First-principles data

Within optB86b-vdW, Bi3InS6 (space group P21/m) is found to have a cell volume per atom of 24.4 Å³ per atom.
La2RhAu (space group P21/m) was studied in r2SCAN meta-GGA, where its cell volume per atom equals 26.0 Å³ per atom.
BiBr5Ca4 (space group C2/m) was studied in HSE06 hybrid DFT, where its cell volume per atom equals 34.9 Å³ per atom.
AgBiOTe (space group P4/nmm) was studied in HSE06 hybrid DFT, where its cell volume per atom equals 21.1 Å³ per atom.
InNiZr (space group Pmma) was studied in r2SCAN meta-GGA, where its cell volume per atom equals 17.8 Å³ per atom.
Ca3In4La (space group R-3m) was studied in r2SCAN+rVV10, where its cell volume per atom equals 28.6 Å³ per atom.
PTeSe3 (space group R3m) was studied in r2SCAN+rVV10, where its cell volume per atom equals 23.3 Å³ per atom.
Within HSE06 hybrid DFT, C3La2N6 (space group C2/m) is found to have a cell volume per atom of 15.0 Å³ per atom.